amorphous InGaZnO4 (cooled at 270 K/ps), hydroxyl's H at interstitial H (charge +1) / r²SCAN (remark: such values missed their lab check, which had only other elements; a learned potential made the glass; some sites include a lasting rearrangement of the glass) / ²H C_Q magnitude (mean of the 6 sites on O bonded to 1 In and 2 Zn): 0.248 MHz